At the PBE level, monoclinic ordered Zr0.5Ti0.5S2 (space group P2_1/m, #11) shows a mean distance from the S site to its first shell of neighbours of 2.517 Å. According to r2SCAN, monoclinic LaAlTa2S8 (space group C2, #5) has a mean distance from the S site to its first shell of neighbours of 2.390 Å. At the r2SCAN+D3(BJ) level, S3Cl2 (space group P21/c) shows a mean distance from the S site to its first shell of neighbours of 2.514 Å. According to rVV10, monoclinic SnGeBi4S8 (space group C2/m, #12) has a mean distance from the S site to its first shell of neighbours of 2.887 Å. According to PBE, monoclinic ordered Sn0.5Si0.5S2 (space group P2, #3) has a mean distance from the S site to its first shell of neighbours of 2.231 Å. According to PBEsol, monoclinic InGaAl2S6 (space group Pm, #6) has a mean distance from the S site to its first shell of neighbours of 2.382 Å. According to PBE+D3(BJ), monoclinic BiSbS3 (space group C2/m, #12) has a mean distance from the S site to its first shell of neighbours of 2.766 Å. At the PBE+D3(BJ) level, monoclinic InAlS3 (space group Cm, #8) shows a mean distance from the S site to its first shell of neighbours of 2.547 Å. At the PBEsol level, monoclinic ZrS2 (space group P2_1/c, #14) shows a mean distance from the S site to its first shell of neighbours of 2.596 Å. According to LDA, BeCd4Zn3S8 (space group Pm) has a mean distance from the S site to its first shell of neighbours of 2.361 Å. At the PBEsol level, HfZrS4 (space group P21/m) shows a mean distance from the S site to its first shell of neighbours of 2.868 Å. At the PBEsol level, monoclinic BaHg2Si2S7 (space group Pc, #7) shows a mean distance from the S site to its first shell of neighbours of 2.201 Å. According to r2SCAN, monoclinic TaNbS5 (space group P2/m, #10) has a mean distance from the S site to its first shell of neighbours of 2.442 Å. According to PBE, Ta3SbS10 (space group Pm) has a mean distance from the S site to its first shell of neighbours of 2.562 Å. According to PBEsol, monoclinic TaVS5 (space group P2/m, #10) has a mean distance from the S site to its first shell of neighbours of 2.371 Å. At the PBEsol level, monoclinic LiCS2 (space group P2_1/c, #14) shows a mean distance from the S site to its first shell of neighbours of 1.694 Å.